Calculated properties

MgO, Cu dopant on a Mg site, charge 0, spin 1/2, about D4h symmetry, nucleus: Mg with 6 O at 2.09 to 2.17 Å, 4.2 Å from the atom with the most spin, mean of 2 alike
functional: r²SCAN on HSE06 geometries
remark: the isotropic part lacks core polarization
isotropic ²⁵Mg hyperfine coupling a: -1.55 MHz
axial ²⁵Mg hyperfine coupling b (A∥ = a + 2b): -0.31 MHz